Calculated properties

We ran TASK on an N dangling bond (backed by two Si) near the interface of SiO2 on Si3N4 (model 2) (2.9 Å into the amorphous Si3N4 from interface 2) (remark: one site in one model; the glass itself may hold the carrier; the same calculation in HSE06 missed its lab check) and found that its Et − Ev (0/-1), a-Si3N4 is 0.46 eV.